DFT results

formula & symmetry & case & theory & remark & result \\
\hline
YIrAsO & P4/nmm & neutral Ir vacancy, 32-atom cell, from the pure elements & HSE06 & doubtful: it includes the strain energy of another functional's geometry & ΔE$_{f}$ 0.57 eV \\
Al$_{3}$B$_{2}$P$_{4}$As(010) & Cm & 5.3 Å film & HISS+SOC & - & ionization potential (IP) 5.96 eV \\
Zn2Sn2As3Sb & C2 & Cd substituting for Zn, 1 in 8 & r2SCAN & - & substitution energy 0.29 eV \\
InGaAlAs3 & C2 & - & DD-r2SCANH & - & computed maximum bandgap in the neighbourhood of the Fermi energy 1.492 eV; computed energy gap between occupied and unoccupied states 1.492 eV \\
TiPdAu(110) & I4mm & 9.4 Å film & LDA & - & computed E$_{g}$ 0.00 eV \\
SrMnTeO$_{6}$ & P312 & - & r2SCAN+rVV10 & - & computed E$_{g}$ 2.32 eV \\
SrGa$_{2}$Al$_{6}$ & P4/mmm & Ge replacing Al (Ge$_{\mathrm{Al}}$) (site 2 of 3), 1 in 24 & MS0 & - & mean density of states in a window of roughly ±0.4 eV centred on E$_{F}$ 0.420 states/eV per atom \\
Ca2Rh3Zn & R-3m & neutral Ca-on-Zn antisite, 24-atom cell, from the pure elements & PBEsol & - & ΔE$_{f}$ 1.68 eV \\
Ga$_{2}$Al$_{6}$N$_{7}$P & P3m1 & Hg replacing Al (Hg$_{\mathrm{Al}}$) (site 6 of 6), 1 in 18 & PET-OMAD-S (machine-learned potential) & - & substitution energy 4.82 eV \\
Ta$_{4}$ZnGaC$_{2}$ & P$\bar{6}$m2 & Ge replacing Ga (Ge$_{\mathrm{Ga}}$), 1 in 4 & LDA & doubtful: it includes the strain energy of another functional's geometry & substitution energy 0.12 eV \\
Fe$_{6}$PdNi$_{5}$ & Cmmm & neutral Fe-site vacancy (V$_{\mathrm{Fe}}$) (next to 4 Fe, 6 Ni and 2 Pd), 36-atom cell & r2SCAN & - & average outward displacement of the defect's nearest neighbors -0.044 Å; greatest distance moved by any host atom 0.118 Å \\
β′-Mg$_{9}$Si$_{5}$ & - & Ni replacing Si (Ni$_{\mathrm{Si}}$) (site 2 of 3), 1 in 10 & BEEF-vdW & - & mean density of states in a window of roughly ±0.4 eV centred on E$_{F}$ 0.249 states/eV per atom \\
4H-SnS2 & P63mc & Cd substituting for Sn, 1 in 18 & r2SCAN+D3(BJ) & - & substitution energy 2.21 eV \\
Co$_{2}$ZrSi$_{2}$ & I4/mmm & Ge replacing Co (Ge$_{\mathrm{Co}}$), 1 in 10 & HSE06 & - & mean density of states in a window of roughly ±0.4 eV centred on E$_{F}$ 0.341 states/eV per atom \\
ZnWO4 & P2/c & - & N12 & - & computed maximum bandgap in the neighbourhood of the Fermi energy 3.075 eV; computed energy gap between occupied and unoccupied states 3.075 eV \\
Mg2In3 & R-3m & - & PBEsol & - & lowest optical-branch frequency at the BZ center (negative for an imaginary mode) 41.68 cm⁻¹ \\
Ti5Ni7 & P-3m1 & Al substituting for Ni (12-fold site), 1 in 21 & PBEsol & - & mean density of states in a window of roughly ±0.4 eV centred on E$_{F}$ 1.215 states/eV per atom \\
MnP-type WP & Pnma & (110) surface, 8.4 Å film & r2SCAN & - & avg. NN distance r$_{NN}$ 2.383 Å; film thickness measured between the outermost atomic centers 8.328 Å; minimum nearest-neighbour distance 2.294 Å \\
Hf$_{2}$RuSi$_{2}$ & C2/m & neutral Ru-site vacancy (V$_{\mathrm{Ru}}$), 30-atom cell & LDA & - & mean density of states in a window of roughly ±0.4 eV centred on E$_{F}$ 0.516 states/eV per atom \\
LaBiO$_{2}$Se(110) & P2$_{1}$/m & 10.3 Å film & r2SCAN & - & ionization potential (IP) 5.26 eV \\
La$_{4}$Te$_{2}$SeS & P2/m & - & PBEsol & - & mean density of states in a window of roughly ±0.4 eV centred on E$_{F}$ 0.534 states/eV per atom; Hill shear modulus 32.72 GPa; VRH Young's modulus 84.95 GPa; Voigt-Reuss-Hill Poisson ratio ν$_{VRH}$ 0.298; speed of sound (longitudinal, polycrystalline) 4.163 km/s; S-wave velocity of the polycrystalline material 2.232 km/s \\
In$_{2}$Al$_{3}$As$_{2}$Sb$_{3}$ & Cm & Si replacing As (Si$_{\mathrm{As}}$) (next to 1 Al and 3 In), 1 in 6 & HSE06 & - & computed maximum bandgap in the neighbourhood of the Fermi energy 0.953 eV; computed energy gap between occupied and unoccupied states 0.000 eV \\
InSbO$_{3}$ & - & Hg replacing In (Hg$_{\mathrm{In}}$) in a sheet, 1 in 6 & WC & - & substitution energy 3.95 eV \\
Sr$_{2}$Mg$_{3}$GaSn$_{4}$ & P$\bar{4}$m2 & neutral Sr antisite on the Mg site (Sr$_{\mathrm{Mg}}$) (5-fold site), 30-atom cell, from the pure elements & HSE06 & doubtful: it includes the strain energy of another functional's geometry & ΔE$_{f}$ 0.66 eV \\
Zr$_{2}$PtSi$_{2}$(100) & Immm & 5.7 Å film & HSE06 & - & computed E$_{g}$ 0.00 eV \\
AgHS(110) & Ama2 & 8.6 Å film & HSE12s & - & E$_{vac}$ − E$_{CBM}$ 3.38 eV \\
hexagonal GdPdAl(10$\bar{1}$0) & - & 6.2 Å film & PBEsol+SOC & - & net spin moment 2.33 μB/atom \\
Ti$_{6}$ZnTe$_{2}$(10$\bar{1}$0) & P$\bar{6}$2m & 18.3 Å film & r2SCAN & - & avg. NN distance r$_{NN}$ 2.652 Å; film thickness measured between the outermost atomic centers 16.61 Å; minimum nearest-neighbour distance 2.481 Å \\
TiNiAs & Pnma & - & r2SCAN & - & enthalpy of formation -0.84 eV atom⁻¹ \\
Sr$_{4}$CrFeO$_{6}$ & C2/m & - & MACE-MPA-0 (machine-learned potential) & not the ground state & Hill shear modulus 46.60 GPa; VRH Young's modulus 117.4 GPa; highest Gamma-point phonon wavenumber of the calculated cell 457.8 cm⁻¹; Voigt-Reuss-Hill Poisson ratio ν$_{VRH}$ 0.260; speed of sound (longitudinal, polycrystalline) 5.411 km/s; S-wave velocity of the polycrystalline material 3.082 km/s \\
Ga2Al4N5As & Cm & S substituting for N (site 2 of 5), 1 in 10 & r2SCAN & - & lattice parameter along the a axis 19.07 Å; b lattice parameter 3.277 Å; cell parameter along the c axis 5.162 Å; average bond length at the dopant site (4 nearest neighbors) 2.400 Å; relative change in volume per atom 9.098 % \\
RbDyO2 & R-3m & (11-20) surface, 3.5 Å film & r2SCAN & - & largest single-site spin moment (m$_{max}$) 4.860 μ_B \\